Computed values

GaS5SrTa in C2/c | r2SCAN meta-GGA | average S-site bond length (2 nearest neighbors) 2.375 Å
YCuS2 in C2/m | HSE06 hybrid DFT | average S-site bond length (2 nearest neighbors) 2.374 Å
silicon(IV) sulfide in C2/c | HSE06 hybrid DFT | average S-site bond length (2 nearest neighbors) 2.132 Å